{"compound": "BaNb2O4", "space_group": "P212121, orthorhombic", "system": "hydrogen interstitial (H_i)", "method": "r²SCAN, against HSE06's band edges", "ΔE_form(H_i, q = +1) at the VBM [eV]": 1.66}
{"compound": "K3AgSn3Se8", "space_group": "P4/nbm, tetragonal", "system": "hydrogen interstitial (H_i)", "method": "the study of a defect (r²SCAN+rVV10, against HSE06's band edges)", "ΔE_form(H_i, q = +1) at the VBM [eV]": 0.37}
{"compound": "Be4PoSe3", "space_group": "Pmn21", "system": "interstitial H", "method": "r²SCAN+rVV10, against HSE06's band edges", "ΔE_form(H_i, q = +1) at the VBM [eV]": 2.19}